Computed values

r2SCAN predicts that MgAl4SiAs6 (space group I-42d) has a density of 3.67 g/cm³, an energy above competing phases of 20 meV/atom and a cohesive energy of 3.70 eV/atom.
r2SCAN+U+rVV10 predicts that CuGeSiO5 (space group Pnma) has a shear modulus of 42 GPa and a Young's modulus of 107 GPa.
r2SCAN predicts that the (100) face of Zr2Ti3N6 (space group C2/m) has a surface energy of 1.19 J/m2.
r2SCAN+rVV10 gives TlSrBr2Cl (space group Cmcm) a net moment of 0.00 μB/atom.
r2SCAN gives the (211) face of W3Al (space group Pm-3n) a surface energy of 3.17 J/m2.
r2SCAN gives La6TcO12 (space group R-3) a volume of 16.0 Å³/atom.
r2SCAN predicts that the (210) face of LiCuAl2Ge4N8 (space group P1) (remark: may be polar) has a surface energy of 1.99 J/m2.
r2SCAN predicts that CaBi7V8O32 (space group P1) has an energy above competing phases of 27 meV/atom.
r2SCAN predicts that BaScHf2N4 (space group R-3m) has a density of 9.18 g/cm³, an energy above competing phases of 51 meV/atom, a cohesive energy of 6.53 eV/atom and a states at Fermi level of 0.18 per eV per atom.
r2SCAN predicts that Rh4Zr3Te4 (space group P-43m) has an energy of formation of -0.95 eV/atom.
r2SCAN+rVV10 predicts that Ag2MgSn2Cl8 (space group C2) has a bulk modulus of 29 GPa.
r2SCAN predicts that MnCo6Al5 (space group Cmmm) has a volume of 11.4 Å³/atom.